First-principles data

When the dissociation of adsorbed CH3CHCHC into adsorbed CH3CCHC and H on Ir(100) is calculated with rev-vdW-DF2 (remark: not checked against measurements), the reaction energy relative to isolated adsorbed species, without coadsorbate interactions is -0.19 eV.